Calculated properties

tetragonal PtCu4Ca2Ge3 (#115), neutral germanium monovacancy (4-fold site), 30-atom cell, from the pure elements by r2SCAN+SOC (remark: doubtful) -> E_form 1.60 eV
Ti3Fe4Ga (P4/mmm), neutral Fe vacancy (14-fold site), 32-atom cell, from the pure elements by r²SCAN (remark: doubtful: it includes the strain energy of another functional's geometry) -> E_form 2.03 eV
MoSeTe (P-3m1), neutral Te-on-Se antisite (site 1 of 2), 36-atom cell, from the pure elements by HSE06 (remark: doubtful: it includes the strain energy of another functional's geometry) -> E_form 0.53 eV
CuH3NCl (I213), neutral Cu vacancy, 48-atom cell, from the pure elements by GGA-PBEsol -> E_form 1.26 eV
orthorhombic CrAsSe (#29), neutral selenium monovacancy, 24-atom cell, from the pure elements by r²SCAN -> E_form 3.07 eV
TaIr3Al2 (P4/mmm), neutral Ta vacancy, 24-atom cell, from the pure elements by optB86b-vdW (remark: doubtful: it includes the strain energy of another functional's geometry) -> E_form 3.66 eV
cubic Hf4BN3 (#221), neutral hafnium monovacancy (next to 6 N), 32-atom cell, from the pure elements by LDA (remark: doubtful: it includes the strain energy of another functional's geometry) -> E_form 3.69 eV
orthorhombic ZnCd4S4Te (#44), neutral sulfur monovacancy (site 4 of 4), 30-atom cell, from the pure elements by r2SCAN+rVV10 -> E_form 3.26 eV
trigonal Ga4Zr8CN3 (#164), neutral zirconium monovacancy (site 4 of 4), 48-atom cell, from the pure elements by r²SCAN -> E_form 3.52 eV
orthorhombic TiW2HfO8 (#44), neutral oxygen monovacancy (site 1 of 4), 36-atom cell, from the pure elements by r²SCAN -> E_form 5.91 eV
monoclinic AlGa6As4Sb3 (#8), neutral aluminum on the antimony site (site 2 of 3), 42-atom cell, from the pure elements by PET-OMat-S (machine-learned potential) -> E_form 1.22 eV
rhombohedral Al6Ag (#166), neutral silver on the aluminum site (site 1 of 3), 28-atom cell, Ag-rich by GGA-PBEsol (remark: doubtful) -> E_form 0.07 eV
Fe4Co3NiB4 (Amm2), neutral Fe vacancy (site 2 of 3), 36-atom cell, from the pure elements by r2SCAN+rVV10 (remark: doubtful: it includes the strain energy of another functional's geometry) -> E_form 2.20 eV
rhombohedral Zn6MgSe5Te2 (#160), neutral selenium monovacancy (site 4 of 5), 42-atom cell, from the pure elements by LDA (remark: doubtful: it includes the strain energy of another functional's geometry) -> E_form 3.76 eV
Ga6N3P2As (Pm), neutral Ga vacancy (site 4 of 6), 24-atom cell, from the pure elements by OFR2 (remark: doubtful: it includes the strain energy of another functional's geometry) -> E_form 3.14 eV
triclinic CuN3C3H4Cl (#2), neutral copper on the carbon site (site 1 of 3), 24-atom cell, from the pure elements by HSE06+D3(BJ) (remark: doubtful: it includes the strain energy of another functional's geometry) -> E_form 3.72 eV